clean Si(001)-2×1, band of the Si-C stretch of CH3 bonded to Si (mixed with the wag of SiH2 bonded to C and Ge; one mode per cell) at the reacting site after the step SiH3CH3(g) → SiH2CH3* + H* (at the two atoms of one dimer (bare Si and bare Ge)), 2.4 nm² cell | PBEsol (remark: the product may have lower forms) | harmonic wavenumber: 697 cm⁻¹
alpha-quartz SiO2 (P3221), C on O's site next to N on O's site, charge 0, C1 symmetry, local vibrational mode: the highest of 2, in a phonon gap | r²SCAN (remark: its lab check passed, but had no case like this) | harmonic wavenumber: 975 cm⁻¹ | harmonic LVM frequency (defect nitrogen as ¹⁵N instead of ¹⁴N): 972 cm⁻¹ | ω$_{harm}$ (¹²C → ¹³C at the defect's C): 973 cm⁻¹ | vibrational frequency in the harmonic approximation with one nearby O labelled as ¹⁸O rather than ¹⁶O: 962 cm⁻¹